Simulation summary

Formula	System	Theory	Remark	Imaginary frequency along the path in the rigid-sheet approximation [cm⁻¹]
one Ne atom on free-standing monolayer h-BN with a four-atom hole (one N and its three neighbours) whose 6 rim atoms each carry one H	at the transition state for permeation	r2SCAN+rVV10	within the noise	78
one CH4 molecule on free-standing graphene with a ten-atom hole (two fused rings) whose 8 rim atoms each carry one H	at the transition state for passing through	r2SCAN+rVV10	-	119